Simulation summary

compound; system; theory; remark; result
adsorbed CH2OH on Mo(110) with preadsorbed CH2CHCH2 at 2.7 per nm²; 1.12 nm² surface supercell; RPBE//rev-vdW-DF2; the same calculation in rev-vdW-DF2 missed its lab check on clean surfaces; "formation energy (against CH4(g), H2O(g) and H2(g)) 1.83 eV; change in adsorption energy from the clean surface (positive if weaker) 0.50 eV"
F on O's site in amorphous In-Ga-Zn oxide (In:Ga:Zn = 1:4:1); at an O site originally bonded to Ga at 1.85 Å, Ga at 1.90 Å, Ga at 2.13 Å, Zn at 2.20 Å, Fermi level at the conduction band minimum, against ½F2 and ½O2; DD-PBE0; "a learned potential made the glass; not checked against measurements; one site in one model"; "formation energy (charge +1) -0.02 eV; formation energy (charge -1) 0.37 eV"
oxygen interstitial defect in a-Ga-Zn-O, Ga/Zn = 2/1; at a site where it rests at charge 0 as a peroxide ion, with O bonded to Ga at 1.89 Å, Ga at 2.00 Å, Zn at 2.45 Å, and O bonded to Zn at 1.97 Å, Ga at 2.07 Å, Fermi level at the conduction band minimum, against ½O2; HSE06; "a learned potential made the glass; not checked against measurements, and a related check on crystals missed; one site in one model"; "formation energy (charge 0) 1.13 eV; formation energy (charge -2) -1.73 eV"
H_i in the interfacial region of SiO2 on Si(110); 1.5 Å into the Si from interface 1, bonded to 2 Si at charge +1, bonded to 1 Si at charge -1, Fermi level at the VBM of Si, against H2 molecules; HISS; "one site in one model; not checked against measurements"; "formation energy (charge +1) 0.15 eV; formation energy (charge 0) 1.67 eV"
F_O defect in a-In-Ga-Zn-O with a cation ratio of In:Ga:Zn = 1:1:2; site: O, original neighbors: Zn 1.94 Å, Zn 2.00 Å, In 2.12 Å, Ga 2.14 Å, Fermi level: CBM, reference states: ½F2 and ½O2; HISS; "a learned potential made the glass; not checked against measurements; one site in one model; includes a lasting rearrangement of the glass"; formation energy (charge +1) -0.24 eV
F_O defect in a-In-Ga-Zn-O with a cation ratio of In:Ga:Zn = 1:3:6; O site coordinated by one Ga (1.85 Å), two Zn (1.96, 2.05 Å) and one In (2.63 Å) in the pristine host, Fermi level at CBM, relative to ½F2 and ½O2; HISS; "a learned potential made the glass; not checked against measurements; one site in one model"; "formation energy (charge +1) -0.14 eV; formation energy (charge -1) 0.24 eV"
defect of charge +2 consisting of holes self-trapped as a peroxide in an amorphous oxide of indium, gallium and zinc in the atomic ratio 2:1:3; on atoms within a few Å of an O site at the top of the valence band, originally bonded to Zn at 1.93 Å, Zn at 1.95 Å, Zn at 2.00 Å, In at 2.52 Å, Fermi level at the conduction band minimum, against the perfect film; r²SCAN; "a learned potential made the glass; not checked against measurements, and a related check on crystals missed; one site in one model; the holes would rather be in the valence band"; formation energy (charge +2) 2.50 eV
CHCCHCHC/ε-TaN(10-11) (N-terminated surface); -; r2SCAN+rVV10//rev-vdW-DF2; the same calculation in rev-vdW-DF2 missed its lab check; formation energy (against CH4(g) and H2(g)) 5.33 eV
NHN* on Ir(111); -; RPBE//rev-vdW-DF2; the same calculation in rev-vdW-DF2 missed its lab check; formation energy (against NH3(g) and H2(g)) 2.23 eV
CH3CHC(C)O* on Ru(10-15); -; rev-vdW-DF2; this method missed its lab check; formation energy (against CH4(g), H2O(g) and H2(g)) 2.43 eV
MoCl adsorbed on Mo/Si-terminated tetragonal MoSi2(110); -; rev-vdW-DF2; this method missed its lab check; formation energy (against Mo(s), HCl(g) and H2(g)) -0.24 eV
Ni(CH3N(CH2)CH2CH2N(CH3)CH3)/NiAl(110) (Al/Ni termination); -; r2SCAN+rVV10//rev-vdW-DF2; the same calculation in rev-vdW-DF2 missed its lab check; formation energy (against Ni(s), CH4(g), NH3(g) and H2(g)) 6.20 eV
SiH2I/Mo3Si(110) (Si-terminated); -; RPBE//rev-vdW-DF2; "the same calculation in rev-vdW-DF2 missed its lab check; some starts fell apart, so it may be short-lived"; formation energy (against SiH4(g), HI(g) and H2(g)) -1.20 eV
vacant Ge site near the interface between a pseudomorphic Si0.5Ge0.5 layer and its Si(001) substrate; 4.9 Å into the Si0.5Ge0.5 from interface 1, at a site bonded to 2 Ge + 2 Si, Fermi level at the VBM of Si0.5Ge0.5, against Ge; r²SCAN; "one site in one model; not checked against measurements"; "formation energy (charge 0) 2.96 eV; formation energy (charge -1) 3.13 eV; formation energy (charge -2) 3.44 eV"
oxygen interstitial defect in a-In-Zn-O, In/Zn = 1/2; at a site where it rests at charge 0 as a peroxide ion, with O bonded to In at 2.18 Å, In at 2.23 Å, In at 2.32 Å, and O bonded to Zn at 2.02 Å, Zn at 2.05 Å, Zn at 2.27 Å, Fermi level at the conduction band minimum, against ½O2; HSE06 (relaxed in HSE06); "a learned potential made the glass; not checked against measurements, and a related check on crystals missed; one site in one model"; formation energy (charge -2) -0.43 eV
atomic H adsorbed on Al-terminated RuAl(100) precovered with 22.3 Ru per nm²; 1.07 nm² cell; optB88-vdW//rev-vdW-DF2; "the same calculation in rev-vdW-DF2 missed its lab check on clean surfaces; the surface itself rearranges; the layer rearranges into a lower form than its reference; the layer is metastable"; "formation energy (against H2(g)) -1.08 eV; change in adsorption energy from the clean surface (positive if weaker) -0.83 eV"